Calculated properties

* Ga₃Al₂N₂As₃ (Cm), Be-for-Al substitution (next to 2 N), 1 in 8: PBEsol (remark: doubtful) substitution energy 0.90 eV